DFT results

monoclinic Al2Se2IBr (Cm, No. 8)
functional: r2SCAN+rVV10
volume: 30 Å³ per atom

cubic Fr2KSbI6 (Fm-3m, No. 225)
functional: r2SCAN+rVV10
volume: 49 Å³ per atom

rhombohedral Y-Hf-Fe compound YHf2Fe9 (R-3m, No. 166)
functional: DFT-r2SCAN
volume: 14 Å³ per atom

orthorhombic Ba2Fe4AsP3 (Amm2, No. 38)
functional: DFT-r2SCAN
volume: 20 Å³ per atom

tetragonal Hf-Ti-Ga compound HfTi2Ga2 (P4/mbm, No. 127)
functional: DFT-r2SCAN
volume: 17 Å³ per atom

monoclinic magnesium manganese chromium oxide (MgMn4Cr2O12) (C2, No. 5)
functional: r2SCAN+U+rVV10
volume: 11 Å³ per atom

rhombohedral Hf-Zr-Co compound Hf2ZrCo9 (R-3m, No. 166)
functional: DFT-r2SCAN
volume: 13 Å³ per atom

rhombohedral CsNa(BH4)2 (R-3m, No. 166)
functional: DFT-r2SCAN
volume: 12 Å³ per atom

tetragonal Zr-Nb-Pd compound Zr2Nb2Pd (I4/mmm, No. 139)
functional: DFT-r2SCAN
volume: 19 Å³ per atom

orthorhombic Mg-Pd compound Mg5Pd (Cmmm, No. 65)
functional: DFT-r2SCAN
volume: 19 Å³ per atom

tetragonal Ir-Pt-Al compound IrPtAl2 (P4/mmm, No. 123)
functional: DFT-r2SCAN
volume: 14 Å³ per atom

monoclinic La-Co-Pt compound La3CoPt (P2_1/c, No. 14)
functional: DFT-r2SCAN
volume: 26 Å³ per atom